Simulation summary

Task: estimate the DFT-r2SCAN result for Cs2SrTi2O6 in I4/mmm.
Answer: share of the equilibrium shape on its main form of face 77 %, flatness of the equilibrium shape 6.06, elongation of the equilibrium shape 1 and formation energy of a 5 nm particle -2.865 eV per atom

Task: estimate the DFT-PBEsol result for RbHf4N5 in R-3m.
Answer: share of the equilibrium shape on its main form of face 64 %, elongation of the equilibrium shape 1 and sphericity of the equilibrium shape 0.63

Task: estimate the r2SCAN+rVV10 result for Ba2Ir9Al9 in P4/nmm.
Answer: share of the equilibrium shape on its main form of face 75 % and elongation of the equilibrium shape 1

Q: What does DFT-PBEsol give for AgAl4O7 in C2/m?
A: The share of the equilibrium shape on its main form of face is 68 % and the elongation of the equilibrium shape is 1.03.

Q: What does DFT-r2SCAN give for Hf4Sn2N3 in Cmcm?
A: The share of the equilibrium shape on its main form of face is 70 % and the mean surface energy of the equilibrium shape is 0.64 J/m².

Task: estimate the DFT-r2SCAN result for As4F30SiY2 in C2/m.
Answer: share of the equilibrium shape on its main form of face 58 %, flatness of the equilibrium shape 3.13, elongation of the equilibrium shape 1.39 and formation energy of a 5 nm particle -2.854 eV per atom

Q: What does DFT-r2SCAN give for C2ISSc4 in R-3m?
A: The share of the equilibrium shape on its main form of face is 72 %, the elongation of the equilibrium shape is 1, the sphericity of the equilibrium shape is 0.55 and the formation energy of a 5 nm particle is -1.154 eV per atom.

Task: estimate the DFT-r2SCAN result for ordered K0.5Na0.5SrTiTaN4 in P4mm.
Answer: share of the equilibrium shape on its main form of face 67 %, elongation of the equilibrium shape 1 and formation energy of a 5 nm particle -1.195 eV per atom

Task: estimate the DFT-r2SCAN result for KSc20Se30 in P2/m.
Answer: share of the equilibrium shape on its main form of face 79 %, flatness of the equilibrium shape 7.19, elongation of the equilibrium shape 1.11 and formation energy of a 5 nm particle -1.867 eV per atom

Q: What does r2SCAN+rVV10 give for F2Mg in P2/m?
A: The share of the equilibrium shape on its main form of face is 30 % and the sphericity of the equilibrium shape is 0.80.

Task: estimate the DFT-r2SCAN result for Mg15O14 in P4/mmm (remark: with most of the surface rearranged).
Answer: share of the equilibrium shape on its main form of face 89 %, flatness of the equilibrium shape 16.28, elongation of the equilibrium shape 1 and sphericity of the equilibrium shape 0.34

Task: estimate the DFT-r2SCAN result for O31Ti16 in C2/m.
Answer: share of the equilibrium shape on its main form of face 46 %, flatness of the equilibrium shape 1.1 and formation energy of a 5 nm particle -3.202 eV per atom

Task: estimate the DFT-r2SCAN result for Hf2N6RbTiZr2 in P-3m1.
Answer: share of the equilibrium shape on its main form of face 67 %, elongation of the equilibrium shape 1, sphericity of the equilibrium shape 0.62 and formation energy of a 5 nm particle -1.599 eV per atom

Q: What does DFT-r2SCAN give for GeS14Sc2Zr5 in P-1?
A: The share of the equilibrium shape on its main form of face is 80 %, the flatness of the equilibrium shape is 7.68, the elongation of the equilibrium shape is 1.06 and the formation energy of a 5 nm particle is -1.662 eV per atom.